{"formula": "4H-silicon carbide", "case": "O interstitial next to a Be atom occupying a Si lattice site (O_i–Be_Si), 4H polytype, charge -2, Cs symmetry, local vibrational mode: the 3rd highest of 5, mostly of atoms other than the defect's O and Be, in a phonon gap", "xc": "r²SCAN", "fraction of the mode's kinetic energy on a C atom 1.87 Å from the defect's Be atom (largest fraction among 3 such atoms)": 0.22, "2nd largest fractional contribution to the mode kinetic energy among the 3 C neighbours 1.87 Å away from the Be of the defect": 0.21, "3rd largest fractional contribution to the mode kinetic energy among the 3 C neighbors 1.87 Å away from the Be of the defect": 0.10, "kinetic energy distribution (KED) fraction for the O atom in the defect": 0.03, "fraction of the mode's kinetic energy on a C atom 1.42 Å from the defect's O atom": 0.03, "fraction of the mode's kinetic energy on a Si atom 1.82 Å from the defect's O atom": 0.03}
{"formula": "diamond cubic silicon", "case": "substitutional Bi next to substitutional B (BiSi–BSi), charge 0, C3v symmetry, local vibrational mode: the only one, 2-fold degenerate", "xc": "r²SCAN", "kinetic energy distribution (KED) fraction for the B atom in the defect": 0.79, "fraction of the mode's kinetic energy on a Si atom 2.07 Å from the defect's B atom (largest fraction among 3 such atoms)": 0.07, "2nd largest fractional contribution to the mode kinetic energy among the 3 Si neighbours 2.07 Å away from the B of the defect": 0.07, "3rd largest fractional contribution to the mode kinetic energy among the 3 Si neighbors 2.07 Å away from the B of the defect": 0.07}
{"formula": "β-Si3N4", "sg": "P63/m", "case": "P on Si's site next to P on Si's site, charge -2, C1 symmetry, local vibrational mode: the 2nd highest of 4 found about its light atoms, mostly of atoms other than the defect's P, in a phonon gap", "xc": "r²SCAN", "remark": "further local modes may be missing", "mode kinetic energy fraction on N at 1.70 Å from the defect P atom (higher value of 2 such neighbors)": 0.19, "normalized kinetic energy distribution (KED) weight in the mode for a neighboring N atom 1.69 Å away from the defect's P": 0.15, "fractional contribution to the mode's kinetic energy from the smaller contributor of 2 nitrogen atoms 1.70 Å from the defect's phosphorus": 0.10, "kinetic energy distribution (KED) fraction for the P atom in the defect": 0.02}
{"formula": "low quartz (silica)", "case": "F atom occupying an O lattice site next to a C atom occupying a Si lattice site (FO–CSi), charge 0, C1 symmetry, local vibrational mode: the highest of 4, mainly a stretch of O-C", "xc": "r²SCAN", "normalized kinetic energy distribution (KED) weight in the mode for a neighboring O atom 1.35 Å away from the defect's C": 0.48, "kinetic energy distribution (KED) fraction for the C atom in the defect": 0.31, "tilt of the defect C atom's oscillation direction away from the c-axis [°]": 59}
{"formula": "monoclinic HfO2", "sg": "P21/c", "case": "Ti on Hf's site next to interstitial O, charge 0, at a 3-fold site of O, C1 symmetry, local vibrational mode: the only one, mainly a stretch of O-O", "xc": "r²SCAN", "fractional contribution to the kinetic energy of the mode from one oxygen atom located 1.48 Å from the defect oxygen": 0.49, "kinetic energy distribution (KED) fraction for the O atom in the defect": 0.49}